Q: What does r2SCAN give for MgRuSbO₆ (P4₂nm)?
A: The mean on-site force constant Φii of Mg is 175 N/m, the mean on-site force constant Φii of Ru is 568 N/m, the mean on-site force constant Φii of Sb is 512 N/m and the mean on-site force constant Φii of O is 237 N/m.

Q: What does r2SCAN give for CuAlTiS₄ (Imma)?
A: The mean on-site force constant Φii of Cu is 84 N/m, the mean on-site force constant Φii of Al is 122 N/m, the mean on-site force constant Φii of Ti is 121 N/m and the mean on-site force constant Φii of S is 147 N/m.